When barium strontium calcium oxide (Ba$_{3}$SrCa$_{2}$O$_{6}$) [P$\bar{6}$2m] is calculated with rigid-ion Morse (force field), the shear modulus (Hill average) is 33.22 GPa, the Young's modulus (Hill average) is 86.28 GPa, the highest zone-centre vibration of the computed cell is 535.7 cm⁻¹, the energy of mixing from BaSrO2 and BaCaO2 in the P-6m2 structure is 6.701 meV/atom, the Poisson's ratio (Hill average) is 0.298 and the longitudinal speed of sound in a polycrystal is 4.659 km/s. When intermetallic Fe$_{2}$Pd$_{3}$Pt$_{3}$ [Fmmm] is calculated with SevenNet-l3i5 (machine-learned potential) (remark: not the ground state), the shear modulus (Hill average) is 85.90 GPa, the Young's modulus (Hill average) is 227.5 GPa, the highest zone-centre vibration of the computed cell is 239.2 cm⁻¹, the energy of mixing from FePd3 and FePt3 in the Pm-3m structure is -8.334 meV/atom, the Poisson's ratio (Hill average) is 0.324 and the longitudinal speed of sound in a polycrystal is 4.813 km/s. When intermetallic Mg$_{2}$Pd$_{2}$Ag$_{9}$Au$_{3}$ [Amm2] is calculated with PET-OMat-S (machine-learned potential), the shear modulus (Hill average) is 28.42 GPa, the Young's modulus (Hill average) is 77.78 GPa, the highest zone-centre vibration of the computed cell is 232.8 cm⁻¹, the energy of mixing from MgPdAu6 and MgPdAg6 in the I4/mmm structure is -6.790 meV/atom, the Poisson's ratio (Hill average) is 0.368 and the longitudinal speed of sound in a polycrystal is 3.546 km/s. We ran PBEsol on TaPO$_{5}$ [P4/nmm] and found that its shear modulus (Hill average) is 73.58 GPa, its Young's modulus (Hill average) is 189.3 GPa, its elastic constant C11 is 362.4 GPa, its elastic constant C12 is 51.71 GPa, its elastic constant C13 is 80.70 GPa and its elastic constant C33 is 208.5 GPa. We ran HSE06 on AlGaP$_{2}$Te$_{4}$Se$_{4}$ [P1] and found that its shear modulus (Hill average) is 11.44 GPa, its Young's modulus (Hill average) is 27.96 GPa, its energy of mixing from AlPTe2Se2 and GaPTe2Se2 in the P1 structure is -0.004 meV/atom, its Poisson's ratio (Hill average) is 0.222, its longitudinal speed of sound in a polycrystal is 2.691 km/s and its transverse speed of sound in a polycrystal is 1.609 km/s. We ran SevenNet-l3i5 (machine-learned potential) on iron arsenide (FeAs$_{4}$) [C2/m] and found that its shear modulus (Hill average) is 40.30 GPa, its Young's modulus (Hill average) is 109.1 GPa, its Poisson's ratio (Hill average) is 0.354, its longitudinal speed of sound in a polycrystal is 5.301 km/s, its transverse speed of sound in a polycrystal is 2.521 km/s and its elastic Debye temperature is 318.5 K. When intermetallic Y$_{2}$ScTi$_{3}$Pt$_{3}$ [Amm2] is calculated with SevenNet-l3i5 (machine-learned potential), the shear modulus (Hill average) is 21.41 GPa, the Young's modulus (Hill average) is 60.32 GPa, the highest zone-centre vibration of the computed cell is 235.4 cm⁻¹, the energy of mixing from ScTiPt and YTiPt in the P-62m structure is 1.472 meV/atom, the Poisson's ratio (Hill average) is 0.408 and the longitudinal speed of sound in a polycrystal is 3.986 km/s. When Cs$_{2}$PtF$_{4}$Cl$_{2}$ [I4/mmm] is calculated with PET-MAD-S 1.6+D3(BJ) (machine-learned potential), the shear modulus (Hill average) is 10.35 GPa, the Young's modulus (Hill average) is 26.26 GPa, the elastic constant C11 is 47.93 GPa, the elastic constant C12 is 12.26 GPa, the elastic constant C13 is 7.38 GPa and the elastic constant C33 is 27.76 GPa. When K$_{2}$Mg$_{2}$AsSb [P4mm] is calculated with HSE06, the shear modulus (Hill average) is 17.68 GPa, the Young's modulus (Hill average) is 43.30 GPa, the elastic constant C11 is 63.39 GPa, the elastic constant C12 is 7.90 GPa, the elastic constant C13 is 14.48 GPa and the elastic constant C33 is 38.76 GPa. We ran MACE-MPA-0 (machine-learned potential) on Mo3Si5C8 [R3m] and found that its shear modulus (Hill average) is 99.55 GPa, its Young's modulus (Hill average) is 252.0 GPa, its elastic constant C11 is 326.5 GPa, its elastic constant C12 is 90.04 GPa, its elastic constant C13 is 110.5 GPa and its elastic constant C33 is 339.9 GPa. When intermetallic MnFe$_{4}$Ni [Amm2] is calculated with r2SCAN (remark: doubtful), the shear modulus (Hill average) is 83.68 GPa, the Young's modulus (Hill average) is 213.2 GPa, the Poisson's ratio (Hill average) is 0.274, the longitudinal speed of sound in a polycrystal is 5.878 km/s, the transverse speed of sound in a polycrystal is 3.279 km/s and the elastic Debye temperature is 475.0 K. We ran PET-OMat-S (machine-learned potential) on scandium tantalum carbide (Sc$_{2}$TaC$_{2}$) [C2/c] and found that its shear modulus (Hill average) is 92.22 GPa, its Young's modulus (Hill average) is 222.4 GPa, its Poisson's ratio (Hill average) is 0.206, its longitudinal speed of sound in a polycrystal is 6.132 km/s, its transverse speed of sound in a polycrystal is 3.732 km/s and its elastic Debye temperature is 500.0 K.